Compound, Space group, Case, Theory, Remark, Result
Rh4CuAl5, "P-6m2, #187", -, DFT-PBEsol, -, atomic volume 13.8 Å^3/atom
Ba3SrZn2As2Sb2, "Pm, #6", -, DFT (LDA), -, formation energy per atom -0.89 eV atom⁻¹
MgLuNO, "P4/mmm, #123", -, MACE-MPA-0 (machine-learned potential), -, C44 148.1 GPa; VRH Poisson's ratio 0.193; longitudinal sound speed in the polycrystalline material 6.774 km/s; transverse elastic wave velocity in the polycrystal 4.180 km/s; θD^el 602.5 K
ordered PbS0.4Se0.6, "Immm, #71", -, DFT-HSE06, -, calculated band gap 0.80 eV
SrZn3, "R-3m, #166", -, WC, -, mean density of states in a window of roughly ±0.2 eV centred on EF 0.492 states/eV per atom; mean carrier speed at the Fermi energy 6.680 10⁵ m/s
GaAl2P3, "P3m1, #156", uniaxial strain ε = -0.8% along [0001], DFT (LDA), -, calculated band gap 1.45 eV
Ti3MoCo2, P4/mmm, -, DFT-HSE06, -, calculated band gap 0.00 eV
Cs3RbCu2P2, "Pm, #6", ε_biax = -3.6% in the (100) plane, DFT-r2SCAN, doubtful, ⟨ε∞⟩ 6.187; direction-averaged n(0) 2.487
BaCaIrGa, "R3m, #160", -, DFT-r2SCAN, -, c-axis resistivity scaling figure of merit (ρ0λ) 38.75 10⁻¹⁶ Ω m²
PbGe5, "Imm2, #44", -, rSCAN, -, formation energy per atom 0.12 eV atom⁻¹
Pb5SiC2, "R3m, #160", -, r2SCAN+rVV10, -, formation energy per atom 0.91 eV atom⁻¹
Cu3YAl2O6, C2/m, -, PBEsol+U, doubtful: it includes the strain energy of another functional's geometry, energy relative to the composition-weighted average of CuAlO2 and CuYO2 in their R-3m forms 74.38 meV per atom
CdHg3Se2Te2, Cmm2, -, GAM, -, GH 11.98 GPa; Hill Young's modulus EH 31.75 GPa; VRH Poisson's ratio 0.325; longitudinal sound speed in the polycrystalline material 2.662 km/s; transverse elastic wave velocity in the polycrystal 1.354 km/s; θD^el 137.1 K
Rb4BeP2, "R-3m, #166", -, DFT-r2SCAN, -, calculated band gap 1.31 eV
LuAl2Si2, "P-3m1, #164", ε_biax = +1.6% in the (0001) plane, DFT (LDA), -, mean density of states in a window of roughly ±0.2 eV centred on EF 0.287 states/eV per atom
SrCa2SnO, "P4/mmm, #123", -, DFT (LDA), -, atomic volume 22.4 Å^3/atom
Ba2ZrPbO6, Fm-3m, "+1% uniaxial strain along [111], other dimensions held", MS0, -, calculated band gap 2.42 eV
Zn3PdAg, "C2/c, #15", 2.5 GPa, r2SCAN+D3(BJ)+SOC, -, atomic volume 14.1 Å^3/atom
CdHg4S2Se3, "R3m, #160", -, DFT-PBEsol, -, atomic volume 27.3 Å^3/atom
Ca2SnSeS2, "C2, #5", -, PET-OMAD-S (machine-learned potential), -, formation energy per atom -1.57 eV atom⁻¹
RuIn2, P4/mmm, -, DFT (LDA), -, formation energy per atom -0.09 eV atom⁻¹
BAl3P3Sb, "Amm2, #38", -, M05-2X, -, calculated band gap 3.43 eV
La6Zn4AlIn, "I4/mmm, #139", -, DFT-HSE06, -, calculated band gap 0.00 eV
cubic gallium nitride, -, uniaxial strain ε = -3% along [111], GFN1-xTB (tight binding), -, "strain energy 6.309 meV per atom; σ (uniaxial, tension positive) -5.225 GPa"
MgZnGeSe3S, P1, -, WC, -, direction-averaged hole mass mh (harmonic mean) 0.342 m₀; energy relative to the composition-weighted average of MgZnGeS4 and MgZnGeSe4 in their I-4 forms 2.965 meV per atom
sodium zirconate, "Cmmm, #65", -, DFT-PBEsol, without LO-TO splitting, maximum zone-center phonon frequency (no LO-TO splitting) 575 cm-1
Pd2Si, P-62m, -, revTPSS, -, mean density of states in a window of roughly ±0.2 eV centred on EF 0.210 states/eV per atom
NiAuSn, "I4/mmm, #139", -, MACE-MPA-0 (machine-learned potential), -, formation energy per atom -0.12 eV atom⁻¹
BaAuPb3, "I4mm, #107", -, r2SCAN+SOC, -, mean density of states in a window of roughly ±0.2 eV centred on EF 0.378 states/eV per atom
Pt5Ga, P-62m, -, DFT-r2SCAN, -, formation energy per atom -0.22 eV atom⁻¹
Al2B4N3P3, "C222, #21", uniaxial strain ε = +3% along [100], vdW-DF2, -, calculated band gap 0.70 eV
Pb2HgZnTe4, "Pmm2, #25", -, r2SCAN+rVV10, doubtful: it relaxed to a cell whose proportions differ from the given one's by over 8%, formation energy per atom -0.21 eV atom⁻¹